Within HSE06 hybrid DFT, an oxygen–vacancy defect pair (OC–VSi) in 4H-carborundum (space group P63mc) (lowest-energy configuration for each charge state) (remark: not checked against measurements) is found to have a change in charged-state formation energy at E_F = VBM, q = -1, hydrostatic ΔV/V = -1.5% of -8 meV, a change in charged-state formation energy at E_F = VBM, q = -1, hydrostatic ΔV/V = +1.5% of -8 meV, an E_form(ε_biax = -2%) − E_form(ε_biax = 0), (001) plane, q = -1, E_F = E_V of -154 meV, an E_form(ε_biax = +2%) − E_form(ε_biax = 0), (001) plane, q = -1, E_F = E_V of -208 meV, a ΔE_form (-1% strain, uniaxial stress ∥ [100], q = -1, E_F at VBM, most stable orientation) of -130 meV and a ΔE_form (+1% strain, uniaxial stress ∥ [100], q = -1, E_F at VBM, most stable orientation) of -80 meV.

Within r2SCAN meta-GGA, fcc Ir(100) with one adsorbed O atom per cell (118 Å² surface cell) is found to have a mean Ir-O bond length between added atoms and substrate of 1.91 Å.

Within r2SCAN meta-GGA, Al replacing Ru at the coincidence interface between RuAl(110) and Ti(0001) (substituting on the most compressed Ru site, one antisite atom per 1.26 nm², matched at 10:18 surface cells, rotated by 5.3°, Ti strained by -2.2% and -4.2%) (remark: not checked against measurements; an idealized interface, with no sites tried inside the Ti; a lower structure may exist; a lower, rearranged form isn't counted) is found to have an energy change on moving the solute from a substitutional site in bulk RuAl to the segregation site of 0.19 eV.

the gas-phase dissociative electron attachment e⁻ + Al(vinyl)2 → Al(vinyl) + C2H3⁻ was studied in B2GP-PLYP-D3(BJ)//ωB97X-D3(BJ) (remark: not checked against measurements), where its thermodynamic energy threshold E_thr at 0 K equals 1.69 eV.

Within DD-r²SCAN + one-dimensional multiphonon theory with HSE06 coupling, rhodium replacing hafnium (RhHf) in monoclinic hafnium(IV) oxide (N↑ − N↓ equivalent to 3 μB at q = +2 and 2 μB at q = +1) (remark: the same atoms are lower as another defect; the spin is unsure; a lower electronic state was found; the host also self-traps holes; from an extrapolated curve; such values missed their lab check badly, and real capture can be far faster) is found to have a σ_p(T = 300 K) for direct multiphonon capture of a hole at a defect of charge +1 of 5e-19 cm².

t-phase Hf0.5Zr0.5O2 (space group P42/nmc) with 3.12 cation% Mg and 3.12 cation% W (no applied stress, one SQS realization with cell contents Hf15Zr15MgWO64) was studied in GGA-PBEsol (remark: not checked against measurements; the atoms moved further after the cell was relaxed, which leaves some stress), where its theoretical VBM–CBM gap (counting any defect levels) equals 3.02 eV.

Within r²SCAN+rVV10//rev-vdW-DF2, CH3CH2CH_ad → CH3CH2C_ad + H_ad on δ-Ni2Si (100) (Ni-terminated, axes b < a < c) (remark: not checked against measurements) is found to have a ΔE_r (each adsorbed species calculated separately) of 0.03 eV.

the gas-phase ion-pair formation e⁻ + IrH2F2 → IrH2F⁺ + F⁻ + e⁻ was studied in B2GP-PLYP-D3(BJ)//ωB97X-D3(BJ) (remark: not checked against measurements), where its thermodynamic energy threshold E_thr at 0 K equals 10.26 eV.